{"formula": "Co4ZnGa11", "sg": "P2/m", "xc": "DFT-r2SCAN", "bulk modulus [GPa]": 114}